Computed values

[PBEsol] tetragonal YC2, neutral Y vacancy defect (VY), 24-site supercell, μ_C at the C-rich limit: formation energy = 4.70 eV
[PET-MAD-S 1.6 (machine-learned potential)] LiNbSO (#25), neutral S vacancy defect (VS), 32-atom host supercell, chemical potentials taken from the elemental phases: formation energy = 1.99 eV
[PBEsol] In5P2AsSb2 (#8), neutral In vacancy defect (VIn) (next to 1 As and 3 Sb), 30-atom host supercell, chemical potentials taken from the elemental phases (remark: doubtful): formation energy = 1.58 eV
[LDA] Ga4SeS3 (#156), neutral S vacancy defect (VS) (site 1 of 3), in-plane strain: -0.8% biaxial, plane: (0001), cell size: 32 atoms, μi = μi(pure element) (remark: doubtful: it includes the strain energy of another functional's geometry): formation energy = 3.26 eV
[SevenNet-l3i5 (machine-learned potential)] BaSrZn2Ge2 (#187), neutral Ba vacancy defect (VBa), 24-atom host supercell, chemical potentials taken from the elemental phases: formation energy = 2.45 eV
[PBE] BaPbZr2O6 (#38), neutral O vacancy defect (VO) (3-fold site), 30-atom host supercell, chemical potentials taken from the elemental phases (remark: doubtful: it includes the strain energy of another functional's geometry): formation energy = 4.88 eV
[MACE-MPA-0 (machine-learned potential)] GeSi11 (C2), neutral Si vacancy (site 1 of 6), 36-atom cell, Si-rich: formation energy = 2.42 eV
[r2SCAN] sylvanite AuAgTe4, neutral Ag vacancy defect (VAg), 24-atom host supercell, chemical potentials taken from the elemental phases: formation energy = 0.77 eV
[LDA] GeSi2C3 (Cm), neutral Si vacancy (site 1 of 4), 36-atom cell, from the pure elements (remark: doubtful: it includes the strain energy of another functional's geometry): formation energy = 1.61 eV
[r2SCAN] θ-CuGa2 (P4/mmm), neutral Ga interstitial, 24-atom cell, Ga-rich (remark: doubtful: it includes the strain energy of another functional's geometry): formation energy = 1.75 eV
[PBE] ZrPtSi2 (#26), neutral Pt vacancy defect (VPt), 32-atom host supercell, chemical potentials taken from the elemental phases (remark: doubtful: it includes the strain energy of another functional's geometry): formation energy = 2.23 eV
[PW91] VWMo2Si8 (#119), neutral Si vacancy defect (Va_Si) (next to 3 Mo, 5 Si and 2 W), 24-atom host supercell, chemical potentials taken from the elemental phases (remark: doubtful: it includes the strain energy of another functional's geometry): formation energy = 2.66 eV
[PET-OMAD-S (machine-learned potential)] PdZnAl4 (#166), neutral antisite Pd on the Zn sublattice (PdZn), 24-atom host supercell, chemical potentials taken from the elemental phases: formation energy = -1.89 eV
[PBEsol] Cu3Au5 (#139), neutral Cu vacancy defect (VCu) (next to 10 Au and 2 Cu), 32-site supercell, μ_Au at the Au-rich limit: formation energy = 0.49 eV
[MACE-MPA-0 (machine-learned potential)] InTe (Fm-3m), neutral In vacancy, 32-atom cell, Te-rich: formation energy = -0.22 eV
[LAK] MgCdTe2 (#156), neutral Cd vacancy defect (VCd), 36-atom host supercell, chemical potentials taken from the elemental phases (remark: doubtful: it includes the strain energy of another functional's geometry): formation energy = 2.98 eV